Calculated properties

PBE gives the ordered ZnSe0.5S0.5(11-20) surface (space group P3m1) (thickness t = 7.8 Å) (remark: doubtful: it includes the strain energy of another functional's geometry) a surface energy of 0.4 J m-2.
SevenNet-0 (machine-learned potential) predicts that the 3R-CaSi2(10-11) surface (thickness t = 19.4 Å) has a surface energy of 0.7 J m-2.
LDA gives LiNa2Sb (space group P6_3mc) a volume of 25 Å³/atom.
PBEsol predicts that the (001) surface of Rh (space group Fm-3m) (15.2 Å film) has a surface energy of 2.8 J m-2.
HSE06@PBE gives RbTlTe (space group Pnma) a calculated energy gap of 1.7 eV.
PBE predicts that the B2 AlRh(110) surface (space group Pm-3m) (thickness t = 10.6 Å) has a work function Φ of 4.8 eV.
PBEsol predicts that the PtSeTe(11-20) surface (space group P3m1) (thickness t = 3.9 Å) has a mean nearest-neighbour distance of 2.504 angstrom, a slab thickness between the outermost nuclei of 2.691 angstrom and a shortest nearest-neighbor distance of 2.503 angstrom.
PBEsol gives a neutral Ta monovacancy (next to 5 Al, 7 Cu and 4 Ta) in AlCuTa (space group Amm2) (36-atom cell, μi = μi(pure element)) a formation enthalpy of 3.1 eV.